DFT results

According to B2GP-PLYP-D3(BJ)//ωB97X-D3(BJ), the gas-phase dissociative ionization e⁻ + Sr(OH) → Sr + OH⁺ + 2 e⁻ (remark: not checked against measurements) has a thermochemical threshold energy at 0 K of 16.98 eV.
At the r²SCAN-D4//ωB97X-D3(BJ) level, the gas-phase EI fragmentation pathway Fe(CO)2(NO)2 + e⁻ → [Fe(CO)(NO)2]⁺ + CO + 2e⁻ (remark: not checked against measurements) shows a thermochemical threshold energy at 0 K of 9.54 eV.
At the B2GP-PLYP-D3(BJ)//ωB97X-D3(BJ) level, the gas-phase ion-pair formation e⁻ + SnMe(OMe) → SnMe⁺ + OCH3⁻ + e⁻ (remark: not checked against measurements) shows a thermochemical threshold energy at 0 K of 8.64 eV.
At the B2GP-PLYP-D3(BJ)//ωB97X-D3(BJ) level, the gas-phase DEA reaction e⁻ + OF → O + F⁻ (remark: not checked against measurements) shows a thermochemical threshold energy at 0 K of -1.33 eV.
At the ωB97M-V//ωB97X-D3(BJ) level, the gas-phase dissociative ionization e⁻ + SnMe3(Me-amd) → SnMe3 + Me-amd⁺ (rearranged) + 2 e⁻ (Me-amd: N,N'-dimethylacetamidinato) (remark: not checked against measurements) shows a thermochemical threshold energy at 0 K of 11.32 eV.
At the r²SCAN-D4//ωB97X-D3(BJ) level, dissociative electron attachment to gas-phase ZrCl4(PH3) producing ZrCl4⁻ and PH3 (remark: not checked against measurements) shows a thermochemical threshold energy at 0 K of -1.13 eV.
According to ωB97M-V//ωB97X-D3(BJ), dissociative electron attachment to gas-phase Mg(SH)2 producing Mg(SH)⁻ and SH (remark: not checked against measurements) has a thermochemical threshold energy at 0 K of 2.15 eV.
According to CCSD(T)//ωB97X-D3(BJ), the gas-phase dissociative ionization e⁻ + SeH(SMe) → SeH + SMe⁺ + 2 e⁻ (remark: not checked against measurements) has a thermochemical threshold energy at 0 K of 11.52 eV.
At the r²SCAN-D4//ωB97X-D3(BJ) level, the gas-phase dissociative ionization e⁻ + IrCp(CO)(CNMe) → Ir(CO)(CNMe) + Cp⁺ + 2 e⁻ (CNMe: methyl isocyanide) (remark: not checked against measurements) shows a thermochemical threshold energy at 0 K of 11.99 eV.
According to r²SCAN-D4//ωB97X-D3(BJ), LaO(g) + e⁻ → La⁻(g) + O(g) (remark: not checked against measurements; an atom's spin-orbit lowering may be too small) has a thermochemical threshold energy at 0 K of 7.35 eV.
According to r²SCAN-D4//ωB97X-D3(BJ), dissociative electron ionization of gaseous C2F5CH2OH to OH, rearranged CF3CF2CH2⁺ and 2e⁻ (parent molecule: 2,2,3,3,3-pentafluoro-1-propanol) has a thermochemical threshold energy at 0 K of 11.85 eV.
According to ωB97M-V//ωB97X-D3(BJ), the gas-phase dissociative electron attachment e⁻ + WCl5(SMe2) → WCl5⁻ + Me2S (remark: not checked against measurements; far from the other functionals) has a thermochemical threshold energy at 0 K of -2.61 eV.
At the r²SCAN-D4//ωB97X-D3(BJ) level, the gas-phase dissociative ionization e⁻ + Ni(CO)2(PH3) → Ni(CO)2⁺ + PH3 + 2 e⁻ (remark: not checked against measurements; the double hybrid and the other functionals disagree) shows a thermochemical threshold energy at 0 K of 9.64 eV.
According to ωB97M-V//ωB97X-D3(BJ), the gas-phase dissociative ionization e⁻ + TiF2(NH3) → TiF(NH3)⁺ + F + 2 e⁻ (remark: not checked against measurements) has a thermochemical threshold energy at 0 K of 12.34 eV.
According to B2GP-PLYP-D3(BJ)//ωB97X-D3(BJ), the gas-phase ion-pair formation e⁻ + ZrCpBr3 → ZrCpBr2⁺ + Br⁻ + e⁻ (remark: not checked against measurements) has a thermochemical threshold energy at 0 K of 7.73 eV.
According to PBE0-D3(BJ)//ωB97X-D3(BJ), the gas-phase ion-pair formation e⁻ + Ru(Me-amd)2(CO)2 → Ru(Me-amd)(CO)2⁺ + Me-amd⁻ + e⁻ (Me-amd: N,N'-dimethylacetamidinato) (remark: not checked against measurements; a ground state's spin is unsure) has a thermochemical threshold energy at 0 K of 8.46 eV.